formula, space group, case, method, remark, ionization potential (IP) [eV]
BSb, Fmm2, "2D sheet, 3 layers", HSE06, "doubtful: the cells may differ in a second way, such as a distortion that only some of them made, so their differences needn't come from the stated change", 5.07
ordered Al0.5Ga0.5Te, -, 2D sheet, r2SCAN, -, 5.17
ordered Hf0.5Ti0.5S2, Pc, "(010) slab, 6.2 Å film", PBE, -, 6.61
ordered In0.25Ga0.75S, -, 2D sheet, r2SCAN, doubtful, 6.39